TaCo3 (I4/mmm), (100) surface, 9.0 Å film
functional: HSE12s
mean density of states in a window of roughly ±0.2 eV centred on E_F: 0.377 states/eV per atom
spin polarisation near the Fermi level: 26.47 %
max. atomic spin moment m_s: 2.179 μB

Au2Ag3Cu2 (Cmmm), (110) surface, 12.0 Å film
functional: r2SCAN
mean density of states in a window of roughly ±0.2 eV centred on E_F: 0.269 states/eV per atom

AgInSn intermetallic (R3m, rhombohedral), (11-20) face, film 5.0 angstroms in thickness
functional: HSE12s
remark: doubtful
mean density of states in a window of roughly ±0.2 eV centred on E_F: 0.426 states/eV per atom

V4Pt5Au intermetallic (P4/mmm, tetragonal)
functional: r2SCAN
mean density of states in a window of roughly ±0.2 eV centred on E_F: 0.645 states/eV per atom

InGeTe3 (P2_1/m, monoclinic), (010) face, film 10.6 angstroms in thickness
functional: HSE06
mean density of states in a window of roughly ±0.2 eV centred on E_F: 0.241 states/eV per atom

AuAg4 intermetallic (I4/mmm, tetragonal), (110) face, film 8.1 angstroms in thickness
functional: PBEsol
remark: doubtful
mean density of states in a window of roughly ±0.2 eV centred on E_F: 0.312 states/eV per atom

tantalum niobium carbide (Ta4Nb2C5) (C2/m, monoclinic), (110) face, film 9.0 angstroms in thickness
functional: r²SCAN+SOC
mean density of states in a window of roughly ±0.2 eV centred on E_F: 0.459 states/eV per atom

manganese aluminum silicide (MnAlSi) (P4/nmm, tetragonal), (001) face, film 11.4 angstroms in thickness
functional: optB86b-vdW+SOC
mean density of states in a window of roughly ±0.2 eV centred on E_F: 0.655 states/eV per atom
max. atomic spin moment m_s: 1.687 μB
max. abs. orbital moment on a single atom: 0.018 μB

barium copper phosphide (BaCu2P2) (I4/mmm, tetragonal), (101) face, film 11.3 angstroms in thickness
functional: HSE06
mean density of states in a window of roughly ±0.2 eV centred on E_F: 0.393 states/eV per atom

strontium lanthanum selenide (SrLa4Se5) (I4/mmm, tetragonal), (110) face, film 6.0 angstroms in thickness
functional: PBEsol
mean density of states in a window of roughly ±0.2 eV centred on E_F: 0.529 states/eV per atom

titanium chromium carbide (Ti2Cr2C3) (C2/m, monoclinic), (001) face, film 4.8 angstroms in thickness
functional: r2SCAN
remark: doubtful: the cells may be in different spin or electronic states, so their differences needn't come from the stated change
mean density of states in a window of roughly ±0.2 eV centred on E_F: 0.580 states/eV per atom

lithium zinc silicide (Li2ZnSi) (P6_3/mmc, hexagonal), (0001) face, film 8.1 angstroms in thickness
functional: PBEsol
mean density of states in a window of roughly ±0.2 eV centred on E_F: 0.107 states/eV per atom